Formula	Symmetry	System	Functional	Remark	E_form [eV per atom]
Zr4CoRh	P4/mmm, No. 123	m/n superlattice, m = 1, n = 1	SOGGA	doubtful: it includes the strain energy of another functional's geometry	-0.34